DFT results

r²SCAN predicts that Mn4OsPd27 (space group Pm-3m) has a shear modulus of 60 GPa and an E of 162 GPa.